hydroxylated α-Al2O3(0001), with 15.3 bridging OH per nm², one impact of a neutral 50 eV Ar atom, incident along the normal, on a line that passes 1.44 Å from H 0.8 Å above the top and 0.95 Å from O at the top, slab at 0 K, depths below the host's highest atom, negative above it | r2SCAN molecular dynamics (remark: one trajectory, not a mean) | shortest projectile–atom distance in the 25.1 fs snapshot: 1.58 Å | shortest projectile–atom distance in the 32 fs snapshot: 1.67 Å | shortest projectile–atom distance in the 114.1 fs snapshot: 1.76 Å | shortest projectile–atom distance in the 177.3 fs snapshot: 2.21 Å | shortest projectile–atom distance in the 211.5 fs snapshot: 2.34 Å | shortest projectile–atom distance in the 260.9 fs snapshot: 3.33 Å
a-InGaZnO (In:Ga:Zn = 1:3:6), Zn atom (bonded to 4 O at 1.93 to 2.02 Å) (the lower in coupling of 2 such), melt-quench model no. 7, without defects | r²SCAN (remark: such values missed their lab check; a learned potential made the glass) | ⁶⁷Zn NMR quadrupolar coupling parameter C_Q: 10.2 MHz | electric field gradient asymmetry parameter: 0.64
β-Si₃N₄, Mg_Si-Si_N, lowest-energy configuration for each charge state | HSE06 (remark: not checked against measurements) | lowest principal value of the force dipole tensor at defect charge q = +1, Fermi level at the top of the valence band (positive when it dilates the crystal): -5.4 eV | middle eigenvalue of the elastic dipole tensor, charge state +1, EF at the valence band maximum (positive for lattice expansion): 3.6 eV | most positive principal value of the elastic dipole tensor for charge state +1, Fermi level pinned at the VBM (positive for an expansive defect): 12.5 eV
the gas-phase protolysis In(CH3)3 + H2O2 → In(CH3)2(OOH) + CH4 | transition-state theory with Eckart tunneling on PW6B95-D3(BJ)//ωB97X-D3(BJ) (remark: the same calculation in ωB97M-V missed its lab check on rates) | log10 k at 100 °C (high-pressure limit, k in cm³ molecule⁻¹ s⁻¹): -18.4 | log10 k at 200 °C (high-pressure limit, k in cm³ molecule⁻¹ s⁻¹): -17.5 | log10 k at 300 °C (high-pressure limit, k in cm³ molecule⁻¹ s⁻¹): -16.9 | log10 k at 400 °C (high-pressure limit, k in cm³ molecule⁻¹ s⁻¹): -16.4
a-SiO₂ terminated by OH at an areal density of 4.1 nm⁻², band of the O-H stretch of hydrogen-bonded OH bonded to Si (one mode per cell) at the reacting site before the step O-H* + (O)2MoCl3* → (O)3MoCl2* + HCl (earlier: MoCl5 binds at O-H and loses Cl as HCl, then the grafted group loses Cl as HCl to another O-H), cell covering 1.5 square nanometres | r2SCAN+rVV10 (remark: one small patch, and a learned potential made the glass; noisy force constants) | longitudinal interatomic force constant (Cartesian IFC) of the bond: 44.5 eV/Å²
N-for-O substitution in amorphous In-Ga oxide with 1 In to every 5 Ga, O site, first coordination shell in the undefected structure: 3 Ga at 1.84, 1.85, 2.14 Å | r²SCAN (remark: a learned potential made the glass; not checked against measurements, and a related check on crystals missed; a single hole may be bound too weakly; one site in one model) | donor level (0/1+) below Ec: 0.96 eV | acceptor level (1-/0) below Ec: 0.28 eV | donor level (0/1+) above Ev: 1.12 eV | acceptor level (1-/0) above Ev: 1.80 eV
the reaction Si2H6* → 2 SiH3* on Mo(321) precovered with 5.4 Si per nm², 1.11 nm² cell | harmonic transition-state theory on r2SCAN+rVV10//rev-vdW-DF2 (remark: the same calculation in rev-vdW-DF2 missed its lab check on clean surfaces' barriers; an adsorbed state may be short-lived; the barrier may be far too high, as the top wasn't joined to the reactant; no saddle, as the path falls straight to the products; further bonds break past the saddle) | log10 of the reverse rate constant in s⁻¹ at 300 °C, per site at unit coverages: -4.3
amorphous Ga-Zn-O with Ga:Zn = 1:2, O atom (of a hydroxyl; neighbours Zn at 2.00 Å (which has 4 O), Zn at 2.03 Å (3 O), Zn at 2.05 Å (4 O); H at 0.998 Å; 1.0 Å from the defect) at interstitial H (charge -1; as a hydroxyl; nearest metals Zn at 2.4 Å, Zn at 2.4 Å, Zn at 2.4 Å, Zn at 2.7 Å and Ga at 2.9 Å) | LAK ΔSCF on r2SCAN geometries (remark: a learned potential made the glass; it may ionize in a larger cell; metals trap two of the electrons, and in HSE06 such forms are almost never as stable as charge +1; includes a lasting rearrangement of the glass; without the cell's charged background, about 0.2 eV higher per unit of positive charge) | O 1s XPS binding energy shift vs. the mean over O atoms in the defect-free film: 0.98 eV
intermediate 1 for oxidative attack of H₂O₂ on the In-As bond of In(OH)₂(H₂O)-AsH₂ (InAs model cluster) in aqueous solution, 4 further explicit waters, etchant at 1 mol/L, multistep oxidation; at this point: with the bond whole and no new group other than water on the metal after the oxidant has split | ωB97M-V/SMD//B3LYP-D4 | Wiberg bond index (WBI) for the In-As bond to the departing group: 0.67 | intrinsic atomic orbital partial charge on the central indium atom: 1.40 e | IAO atomic charge on the departing As atom: 0.81 e
HfZrO4 (P21), interstitial Cr, an ordered alloy | r2SCAN with HSE06 band edges (remark: a lower state may be missing; such peaks were too low in GaN) | luminescence peak if a centre of charge +2 captures a hole radiatively: 2.49 eV
w-AlN, Sc_Al-V_Al, charge 0, spin 3/2, about Cs symmetry, nucleus: N with 3 Al at 1.87 to 1.89 Å, with the most spin, mean of 2 alike | PBEsol on HSE06 geometries | ¹⁴N Fermi contact hyperfine constant: 7.44 MHz | dipolar hyperfine coupling T of ¹⁴N (A∥ = A_iso + 2T): 9.84 MHz | ¹⁴N nuclear quadrupole coupling constant: 4.23 MHz | N↑ − N↓ in the atom's Voronoi cell: 0.665 electrons
wurtzite ZnO, N_O defect, charge q = 0, spin moment 1 μB, n_def = 1×10²⁰ cm⁻³, orientationally averaged | HSE06 (partly with r2SCAN force constants) + T-matrix and Boltzmann transport (remark: the same calculation in r2SCAN missed its lab check; leaves out scattering by the defect's spin or reorientation; the change in the bonds probably reaches beyond the atoms calculated) | phonon thermal conductivity degradation (T = 300 K): 32 % | thermal resistivity increment ΔW (300 K): 8.7 m K/kW
CHOH adsorbed on Ru(0001) with an O precoverage of 9.8 nm⁻², 1.02 nm² of surface per periodic cell | r2SCAN+rVV10//rev-vdW-DF2 (remark: the same calculation in rev-vdW-DF2 missed its lab check on clean surfaces; an adsorbed state may be short-lived) | coverage-induced change in adsorption energy from the clean surface (positive if weaker): 0.22 eV
monoclinic HfO₂, Sn_Hf-Hᵢ, net magnetization 0 μB (q = -1), 1 μB (q = -2), metastable geometry for q = -1 | HSE06 (remark: one charge is never the lowest (negative U); the pair isn't bound at some charges) | double acceptor level (2-/1-) above Ev: 4.91 eV | double acceptor level (2-/1-) below Ec: 0.81 eV
dimerized Ge(100)-(2×1) with one SH at the same end of every dimer in the row and one H at the opposite end, etch step (*Ge)2(*GeH)Ge(SH) + HCl(g) → (*Ge)2(*GeH)GeCl + H2S(g) (HCl replacing SH), reactive Ge, pre-reaction bond lengths S 2.27, Ge 2.45, Ge 2.46, Ge 2.51 Å, 2.27 Å bond broken, 1.28 nm² supercell | HSE06-D3(BJ)//r2SCAN+rVV10 with a ωB97M-V cluster correction (remark: not checked against measurements) | energy change on adsorption of the intact reactant (negative if bound): -0.32 eV | ΔE (separated reactants → separated products): -0.18 eV | reaction energy from separated reactants to adsorbed products: -0.42 eV | E_des of the gaseous product: 0.24 eV
an O vacancy near the interface of orthorhombic HfO2(100) on amorphous Al2O3, 0.1 Å into the orthorhombic HfO2 from interface 2, at a site bonded to 1 Al + 2 Hf | HSE06 (remark: one site in one model; shallow levels aren't counted; includes a wider rearrangement of the stack) | thermodynamically stable charge state at EF = E_VBM of orthorhombic HfO₂: 2 e | stable charge state (EF at CBM of orthorhombic HfO₂): -2 e